Calculated properties

bare (100) face of TiN, trimethylgallium adsorbed on a full inhibitor layer of aniline (bound by aniline → C6H6N* + ½ H2; 4.5 per nm²), less one molecule per cell,, A = 1.78 nm² per cell / r²SCAN+rVV10 / shortest distance from the molecule's C to the surface's Ti: 2.76 Å / precursor Ga height relative to the top of the undisturbed layer (highest heavy atom): -1.7 Å / q_Bader of the adsorbed molecule: -0.03 e